[DFT (r2SCAN)] RbTaS2 (space group P63/mmc): shear modulus = 51 GPa, Young's modulus = 127 GPa